DFT results

r²SCAN ΔSCF on r²SCAN+rVV10 geometries gives a surface Si atom (bonded to Cl and 2 Si, and to C of the adsorbate; 1.8 Å below the adsorbate-free surface's top heavy atom) beside reacted CF3COOH (inserted into a surface Si-Si bond) on Si(100)-(2×1) with the dangling bond of every dimer atom saturated by one Cl (coverage 0.85 per nm²) (remark: other products may be lower) a Si 2p3/2 binding energy (referenced to the vacuum level of the adsorbate-free surface, calibrated to one measured line) of 106.06 eV, a XPS chemical shift of Si 2p3/2 from the substrate component of 1.13 eV, an initial-state contribution to the Si 2p3/2 core-level shift relative to the substrate peak of 0.70 eV and a relaxation contribution to the Si 2p3/2 chemical shift with respect to the substrate peak of 0.43 eV.
HSE06 on r²SCAN+rVV10 geometries predicts that a vacuum-separated Hf<sub>0.5</sub>Zr<sub>0.5</sub>O<sub>2</sub> (001) slab containing 8 cation layers and constructed from the monoclinic structure (space group P21/c) (Hf and Zr in alternate planes, in-plane lattice relaxed, with areas as cut, bare) (remark: this method missed its lab check; the k-mesh can miss a band edge) has an E<sub>vac</sub> − E<sub>VBM</sub>(bulk) on the side with the higher vacuum level of 8.67 eV and an ionisation energy from the bulk band edge (face with the lower vacuum level) of 8.49 eV.